DFT results

cobalt palladium telluride (Co3PdTe8) (P2/m) was studied in r²SCAN+rVV10, where its ΔE_f equals -0.2 eV/atom.